DFT results

[PBEsol] Cu3Au-type Pt3V, Ti substitutional on vanadium (Ti_V), doped with 25% titanium: density of states within about 0.4 eV of the Fermi level = 0.969 states/eV per atom, spin polarisation near the Fermi level = 63.22 %, net spin moment of the cell = 3.989 μB, largest spin moment on one atom = 1.369 μB
[PBEsol] AgAu2 [P-3m1], neutral Ag vacancy (VAg), supercell size: 27 atoms (remark: doubtful): density of states within about 0.4 eV of the Fermi level = 0.343 states/eV per atom
[PBEsol] CdLi [R-3m]: density of states within about 0.4 eV of the Fermi level = 0.354 states/eV per atom
[r2SCAN] TiNbSr2O6 [P4/mmm], neutral O vacancy (VO) (next to 1 Nb and 1 Ti), supercell size: 30 atoms: density of states within about 0.4 eV of the Fermi level = 0.289 states/eV per atom
[PBEsol] Fe2B [I4/mcm], neutral Fe vacancy (VFe), supercell size: 24 atoms: density of states within about 0.4 eV of the Fermi level = 0.878 states/eV per atom, spin polarisation near the Fermi level = -6.86 %, net spin moment of the cell = 23.77 μB, largest spin moment on one atom = 1.986 μB
[LAK] Sr2PtAgAs2 [P-6m2], neutral Pt vacancy, 24-atom cell (remark: doubtful: the average over energy may be far from the value at the Fermi level itself, and can even change the other way): density of states within about 0.4 eV of the Fermi level = 0.246 states/eV per atom
[PBE] PdFe [R-3m], neutral Fe on the Pd site (FePd), supercell size: 32 atoms: density of states within about 0.4 eV of the Fermi level = 0.976 states/eV per atom, spin polarisation near the Fermi level = -65.32 %, net spin moment of the cell = 53.08 μB, largest spin moment on one atom = 2.937 μB
[LDA] AlB2-type VB2 [P6/mmm]: density of states within about 0.4 eV of the Fermi level = 0.411 states/eV per atom
[PBE] HfTi2N3 [P-3m1], Zr substituting for Hf, 16.7% Zr (remark: doubtful: the k-mesh, or the interpolation on it, may be too coarse): density of states within about 0.4 eV of the Fermi level = 0.376 states/eV per atom
[r2SCAN] AlCu2Ni [F-43m], neutral Cu vacancy (VCu) (next to 4 Al and 4 Cu), supercell size: 32 atoms: density of states within about 0.4 eV of the Fermi level = 0.396 states/eV per atom
[PBEsol] FeCoPtNi [Pmmm], Au substituting for Pt, under -1% of biaxial strain in the (001) plane ({001} on the underlying tetragonal axes), 25% Au: density of states within about 0.4 eV of the Fermi level = 0.827 states/eV per atom, spin polarisation near the Fermi level = -51.14 %, net spin moment of the cell = 22.06 μB, largest spin moment on one atom = 2.857 μB
[r2SCAN] MoWGeSi3 [Amm2], Cu substitutional on Ge (CuGe), 1 out of 6: density of states within about 0.4 eV of the Fermi level = 0.243 states/eV per atom
[PBEsol] CV2 [P-3m1], neutral vanadium vacancy (Vac_V), supercell size: 27 atoms: density of states within about 0.4 eV of the Fermi level = 0.677 states/eV per atom
[PBE] NbW [Cmmm]: density of states within about 0.4 eV of the Fermi level = 0.681 states/eV per atom
[PBEsol] PtCuLa4O8 [Cmmm] (remark: doubtful): density of states within about 0.4 eV of the Fermi level = 0.322 states/eV per atom, spin polarisation near the Fermi level = -10.75 %, largest spin moment on one atom = 0.150 μB
[r2SCAN] SnPd2Li [Fm-3m]: density of states within about 0.4 eV of the Fermi level = 0.395 states/eV per atom
[r2SCAN+SOC] WC-type TaC [P-6m2], neutral H interstitial, 36-atom cell: density of states within about 0.4 eV of the Fermi level = 0.616 states/eV per atom
[TPSS] Ni6PtFe [P4/mmm], neutral Fe vacancy (VFe), supercell size: 32 atoms: density of states within about 0.4 eV of the Fermi level = 1.208 states/eV per atom, spin polarisation near the Fermi level = -55.45 %, net spin moment of the cell = 25.26 μB, largest spin moment on one atom = 2.900 μB
[r2SCAN] A15 Ti3Ir [Pm-3n], Pt substituting for Ir, 1 in 8: density of states within about 0.4 eV of the Fermi level = 1.209 states/eV per atom
[LAK] HfTiTa4Nb2C8 [P-1]: density of states within about 0.4 eV of the Fermi level = 0.295 states/eV per atom
[rSCAN] TaVC2 [P4/mmm]: density of states within about 0.4 eV of the Fermi level = 0.506 states/eV per atom
[PBEsol] Ge5Sn [P3m1], neutral Ge vacancy (VGe) (site 3 of 5), supercell size: 24 atoms: density of states within about 0.4 eV of the Fermi level = 0.249 states/eV per atom
[PW91] Pt2Sr [Fd-3m]: density of states within about 0.4 eV of the Fermi level = 0.565 states/eV per atom
[PBEsol] Al4CuRu [R-3m], neutral Ru on the Cu site (RuCu), supercell size: 24 atoms: density of states within about 0.4 eV of the Fermi level = 0.448 states/eV per atom